DFT results

Task: estimate the rev-vdW-DF2 result for the elementary step CH2N* + * → HCN* + H* on Mo(321) (remark: this method missed its lab check).
Answer: energy barrier for the surface reaction from the adsorbed initial state 0.65 eV

Q: What does ωB97M-V//r2SCAN+rVV10 give for AlCl3 adsorbed on α-cristobalite SiO2(101) with 4.9 OCH3 per nm² (coverage 0.61 per nm², reacted: split into AlCl2 (on O) and CH3Cl (with CH3 from the surface, unbound), 1 Al-Cl bond opened) (remark: not checked against measurements; counts from the monomer, though the vapour can be largely dimers; other products may be lower)?
A: The reaction energy for chemisorption from the gas, with reaction at the surface (negative = exothermic) is -1.77 eV.

Task: estimate the r2SCAN ΔSCF on r2SCAN+rVV10 geometries result for a surface Rh atom (bonded to 9 Rh, and to C of the adsorbate; 0.1 Å above the adsorbate-free surface's top heavy atom) beside intact adsorbed hexafluoroacetylacetone (enol) on bare (111)-oriented rhodium surface (surface coverage 1.01 nm⁻²) (remark: its lab check passed, but had no case like this).
Answer: binding energy of the Rh 3d5/2 photoemission line (zero at the Fermi level, calibrated using one measured line) 306.97 eV, binding energy offset of the rhodium 3d5/2 photoemission peak from the substrate's own peak -0.25 eV, initial-state contribution to the Rh 3d5/2 core-level shift relative to the substrate peak -0.50 eV and ΔBE_final(Rh 3d5/2) vs. substrate peak 0.25 eV

Task: estimate the DD-PBE0 + transition-state theory with r2SCAN prefactors result for an interstitial H2 molecule in amorphous InGaZnO4 (mean over sites beside voids) (remark: a learned potential made the glass; not checked against measurements).
Answer: log₁₀(k/s⁻¹), H2 to M–H + hydroxyl via the lowest barrier, charge state 0, 100 °C 6.0, log₁₀(k/s⁻¹), H2 to M–H + hydroxyl via the lowest barrier, charge state 0, 250 °C 7.7 and log₁₀(k/s⁻¹), H2 to M–H + hydroxyl via the lowest barrier, charge state 0, 400 °C 8.7

Task: estimate the RPBE//r2SCAN+rVV10 result for the etch step *Hf + *OH + HF(g) → *Hf-F + H2O(g) (HF turning OH into H2O) on aminated monoclinic HfO2(001), with 3.8 bridging NH2 and 3.8 bridging OH per nm² (1.06 nm² cell) (remark: not checked against measurements; the surface is metastable, as it has a lower form).
Answer: activation energy from the adsorbed state 0.24 eV and ΔETS (relative to the separated reactants) 0.17 eV

Q: What does optB88-vdW//rev-vdW-DF2 give for CoO(tmeda) adsorbed on Co(0001) (tmeda: tetramethylethylenediamine) (remark: the same calculation in rev-vdW-DF2 missed its lab check)?
A: The energy of formation from Co(s), CH4(g), NH3(g), H2O(g) and H2(g) is 3.96 eV.

Task: estimate the HSE06 result for a Si(Hf)-N(O) pair in ordered Hf0.5Zr0.5O2 [Pc] (ordered alloy, lowest-energy configuration for each charge state) (remark: not checked against measurements).
Answer: formation energy relative to the unstrained crystal at -1.5% hydrostatic volume strain, charge -1, Fermi energy at the valence band edge 162 meV, formation energy relative to the unstrained crystal at +1.5% hydrostatic volume strain, charge -1, Fermi energy at the valence band edge -158 meV, strain-induced shift in formation energy under -2% in-plane biaxial strain on (001), q = -1, EF = E_VBM 229 meV, strain-induced shift in formation energy under +2% in-plane biaxial strain on (001), q = -1, EF = E_VBM -292 meV, formation energy relative to the unstrained crystal at -1% strain under [100] uniaxial stress, charge -1, Fermi energy at the valence band edge 28 meV and formation energy relative to the unstrained crystal at +1% strain under [100] uniaxial stress, charge -1, Fermi energy at the valence band edge -40 meV

Task: estimate the LAK ΔSCF on r2SCAN geometries result for an O atom (neighbours Zn at 1.88 Å (which has 3 O), Ga at 1.97 Å (4 O), Zn at 2.04 Å (4 O), Zn at 2.07 Å (4 O); 2.38 Å from the defect) at an O vacancy (charge +2; the missing O was bonded to 1 Ga and 3 Zn; nearest metals Ga at 2.1 Å, Zn at 2.4 Å, Zn at 2.4 Å, Zn at 2.6 Å and Zn at 2.9 Å) in amorphous phase of In-Ga-Zn-O with 1:3:6 cation stoichiometry (remark: not checked against measurements; a learned potential made the glass; includes a lasting rearrangement of the glass; without the cell's charged background, about 0.2 eV higher per unit of positive charge).
Answer: core-electron binding energy shift ΔCEBE of O 1s from the O mean in the defect-free film 0.70 eV

Task: estimate the PBE0-D3(BJ)//ωB97X-D3(BJ) result for the gas-phase ion-pair formation e⁻ + Si(SiH3)Cl → SiCl⁺ + SiH3⁻ + e⁻ (remark: not checked against measurements).
Answer: thermodynamic threshold energy at 0 K 8.51 eV

Q: What does r2SCAN-D4//ωB97X-D3(BJ) give for the gas-phase dissociative electron attachment e⁻ + Al(tBu)Cl2 → AlCl2⁻ + tBu (remark: not checked against measurements)?
A: The thermodynamic threshold energy at 0 K is 0.56 eV.

Q: What does harmonic transition-state theory on r2SCAN+rVV10//rev-vdW-DF2 give for the surface reaction CH2CHCHCH2O(ads) + O(ads) → CH2CHCHCHO(ads) + OH(ads) on Ru(0001) (remark: the same calculation in rev-vdW-DF2 missed its lab check on barriers)?
A: The 200 °C forward rate constant per site at unit coverages, log10(k/s⁻¹) is -3.6, the 300 °C forward rate constant per site at unit coverages, log10(k/s⁻¹) is -0.7, the 400 °C forward rate constant per site at unit coverages, log10(k/s⁻¹) is 1.4 and the log10 kb (s⁻¹ per site, unit coverages) at 300 °C is 0.1.

Task: estimate the LDA result for B-substituted wurtzite GaN (16.7% cation-site substitution) ((0001) thin film under -1% biaxial strain, one quasirandom Ga40B8N48 supercell) (remark: not checked against measurements; functionals disagree widely).
Answer: thickness coupling coefficient kt² 0.3 %

Q: What does rev-vdW-DF2//r2SCAN+rVV10 give for bis(cyclopentadienyl)dihydridomolybdenum adsorbed on a full inhibitor layer of acetylacetone (enol) (bound by Hacac → C5H7O2* + ½ H2; 3.4 per nm²), less one molecule per cell, on bare TiN(100) (1.78 nm² cell) (remark: not checked against measurements)?
A: The energy of molecular adsorption, with negative values meaning bound is -0.44 eV.

Task: estimate the ωB97M-V/SMD//B3LYP-D4 with no outer waters result for the triply charged cation [HfCl(H2O)7]³⁺ in water (dodecahedral, S = 0).
Answer: E_HOMO -11.136 eV, lowest virtual orbital energy εL (possibly a diffuse state) 0.207 eV, continuum solvation energy -1954.4 kJ mol⁻¹ and dipole moment (origin at the center of mass) 16.92 D

Q: What does RPA@PBEsol//r2SCAN+rVV10 give for β-phase Si3N4(0001) with 6.0 NH2 and 6.0 NH per square nanometre and CH4 adsorbed on it (coverage 0.67 × 10¹⁴ cm⁻², molecular state) (remark: not checked against measurements)?
A: The adsorption energy (negative if bound) is -0.08 eV.

Q: What does PBEsol give for perovskite SrTiO3 with 1 N for O and 1 F for O in 8 formula units (lowest arrangement found, stress-free, space group P1) (remark: not checked against measurements; its symmetry isn't settled)?
A: The min. optical phonon freq. at Γ (40 atoms/cell, no NAC) is 20 cm^-1 and the highest optical phonon frequency at q = 0 (40-atom cell, no non-analytical correction) is 951 cm^-1.

Task: estimate the rev-vdW-DF2//r2SCAN+rVV10 result for hydroxylated β-Ga2O3(010), with 5.8 terminal OH and 5.8 bridging OH per nm², after adsorbing 0.7 HCl per nm² (1.37 nm² cell).
Answer: surface-modification-induced change in vacuum level relative to the electrostatic potential at the slab center 0.27 eV

Q: What does r2SCAN+rVV10 give for di-sec-butylamine adsorbed on hydroxylated α-Al2O3(0001), with 15.3 bridging OH per nm² (coverage 0.73 × 10¹⁴ cm⁻², molecular state)?
A: The min. d(H···N), H-bond with surface O-H as the donor is 2.19 angstrom and the maximum change in C–N bond length upon adsorption is 0.013 angstrom.

Q: What does r2SCAN on r2SCAN+rVV10 geometries give for a Zr atom (bonded to 4 Cl, and to 2 Si of the surface) of intact adsorbed ZrCl4 on clean (100) surface of silicon with p(2×2) ordering of buckled dimers (surface coverage 0.85 nm⁻²) (remark: partly dissociated, with a bond stretched by over 18%; at best metastable, as a reacted form is lower; less sure, as electrons probably drifted into a level that the hole pulls down)?
A: The Q_Bader of Zr (final state, incl. core-hole charge) is 1.71 e and the gain in QTAIM electron population of the adsorbate due to the core hole (exaggerates the charge transfer) is 0.88.

Q: What does r2SCAN give for the hcp Ru(0001) / 14.7 O atoms per nm² / CsCl-type NiAl(110) junction (listed from the bottom up, matched at 13:7 surface cells, strained by up to 1.1%, close-packed rows parallel) (remark: an idealized interface; a lower structure may exist)?
A: The areal Bader charge density of the O is -24.2 e/nm².

Q: What does rev-vdW-DF2 with spin-orbit coupling give for a MoS2/WS2/MoS2 trilayer with AbA BcB CbC stacking (bottom to top) (sites labeled bottom to top, uppercase for anions and lowercase for cations, strained to the same lattice parameter) (remark: not checked against measurements)?
A: The E_VBM(Γ) − E_vac (top side) is -5.519 eV, the contribution of layer 1 from the bottom to the valence band maximum is 17 %, the contribution of layer 2 from the bottom to the valence band maximum is 65 %, the contribution of layer 3 from the bottom to the valence band maximum is 18 %, the conduction band minimum at 0.53 of the way along Γ–K relative to the top vacuum level is -4.499 eV and the projected weight of the lowest-energy conduction band state on layer 1 from the bottom is 47 %.

Q: What does optB88-vdW//r2SCAN+rVV10 give for HfI4 adsorbed on a full inhibitor layer of ethanol (bound by EtOH → C2H5O* + ½ H2; 6.7 per nm²), less one molecule per cell, on W (110), bare (cell footprint 1.48 nm²) (remark: not checked against measurements; the reference layer relaxed to a lower form)?
A: The energy of molecular adsorption, with negative values meaning bound is -0.64 eV.

Task: estimate the r2SCAN result for cleavage along the (111) plane of TiC [Fm-3m] (cleaved between atomic layers 1.25 Å apart, one surface C-terminated and the other Ti-terminated).
Answer: areal density of broken bonds 37.0 per nm² and P-wave modulus perpendicular to the plane 515 GPa

Q: What does ωB97X-D3(BJ) give for the gas-phase ligand exchange ZrF4 + BH3 → ZrHF3 + BH2F?
A: The r_Zr–H (new bond in product 1) is 1.85 angstrom, the Mayer bond index for the Zr-H bond formed in the first product is 0.97, the Hirshfeld partial charge on the Zr atom of the first product is 0.95 e, the interatomic distance R(B-F) of the newly created bond in the second product is 1.32 angstrom, the MBO of the newly formed B–F bond in product 2 is 1.21 and the q_Hirshfeld(B) in product 2 is 0.26 e.